Calculated properties

At the r2SCAN+rVV10 level, ZrO2:Cr (12.5 cat%) in the monoclinic P21/c phase with compensating V_O on 3.12% of sites (unstressed, disorder represented by a single Zr28Cr4O62 quasirandom cell) (remark: not checked against measurements) shows a ⟨ε_∞⟩ of 4.98.